CuO<sub>3</sub>Zn<sub>2</sub> (space group P6<sub>3</sub>mc) / MACE-MPA-0 (machine-learned potential) / lowest optical phonon at the zone centre (negative if imaginary) 35.39 cm⁻¹
Ni<sub>5</sub>Pt (space group P2/m) / MEAM (force field) / lowest optical phonon at the zone centre (negative if imaginary) 100.3 cm⁻¹
ordered CdS<sub>0.5</sub>Se<sub>0.5</sub> (space group P-4m2), +3% equibiaxial strain in (001), other strain components zero / DFT-PBEsol / lowest optical phonon at the zone centre (negative if imaginary) 49.76 cm⁻¹
Zr2SiN4 (space group Imma) / MACE-MPA-0 (machine-learned potential) / lowest optical phonon at the zone centre (negative if imaginary) 77.47 cm⁻¹
SbSn (space group P6/mmm), at 3 GPa / DFT-r2SCAN / lowest optical phonon at the zone centre (negative if imaginary) 30.42 cm⁻¹
Al<sub>2</sub>LaO<sub>6</sub>Y (space group P4/mmm) / MACE-MPA-0 (machine-learned potential) / lowest optical phonon at the zone centre (negative if imaginary) -62.86 cm⁻¹
HfZr2S6 (space group I4/mmm) / MACE-MPA-0 (machine-learned potential) / lowest optical phonon at the zone centre (negative if imaginary) 36.71 cm⁻¹
Ta<sub>3</sub>W<sub>4</sub> (space group C2/m) / EAM (force field) / lowest optical phonon at the zone centre (negative if imaginary) 113.5 cm⁻¹
Zintl phase NaTl / DFT-PBEsol / lowest optical phonon at the zone centre (negative if imaginary) 66.98 cm⁻¹
TlGaBi2 (space group P-4m2) / MACE-MPA-0 (machine-learned potential) (remark: doubtful) / lowest optical phonon at the zone centre (negative if imaginary) -28.88 cm⁻¹
A15 Nb<sub>3</sub>Pt, at 6 GPa / PET-OMat-S (machine-learned potential) / lowest optical phonon at the zone centre (negative if imaginary) 108.9 cm⁻¹
ZrN (space group P63/mmc), -1% uniaxial strain along [1-100] / DFT-r2SCAN / lowest optical phonon at the zone centre (negative if imaginary) 174.8 cm⁻¹
ordered AlAs<sub>0.25</sub>Sb<sub>0.75</sub> (space group P-43m) / PBE+D3(BJ) / lowest optical phonon at the zone centre (negative if imaginary) 64.11 cm⁻¹
O<sub>4</sub>SnSr<sub>2</sub> (space group I4/mmm), using the Sr<sub>2</sub>TiO<sub>4</sub> cell parameters / PET-OMAD-S (machine-learned potential) / lowest optical phonon at the zone centre (negative if imaginary) 117.7 cm⁻¹
ordered In<sub>0.5</sub>Al<sub>0.5</sub>Sb (space group P3m1), using the GaAlSb<sub>2</sub> cell parameters / DFT (LDA) / lowest optical phonon at the zone centre (negative if imaginary) 21.78 cm⁻¹
Bi2SSeTe, two-dimensional crystal, biaxially strained in plane by -0.75% / PET-OMat-S (machine-learned potential) / lowest optical phonon at the zone centre (negative if imaginary) 39.94 cm⁻¹